Calculated properties

transition-state theory on optB88-vdW//r2SCAN+rVV10 (no better than guessing on published processes) gives the initial uptake of bis(ethylcyclopentadienyl)ruthenium after the inhibitor trimethylamine (100 Pa; a full layer wherever it stays) on bare Ru(0001) versus methylated amorphous SiO2 (a model of SiOCH), with 2.8 Si-CH3 and 1.4 OH per nm² (P_prec = 10 Pa) (remark: r2SCAN+rVV10 missed its lab check on sticking probabilities; first steps on ideal surfaces, not a film's selectivity; one patch of a glass that a learned potential made; the limits are for a further step that takes 1 s or no time; the slab may have a lower form; this approach missed its lab check on selectivity; uptake on Ru(0001) is rough; uptake on SiOCH may be too high) a lower limit of the common logarithm of the Ru(0001)-to-SiOCH uptake-rate ratio at 150 °C of 6.4 and an orders of magnitude by which uptake on Ru(0001) is faster than on SiOCH at 150 °C, upper limit of 10.1.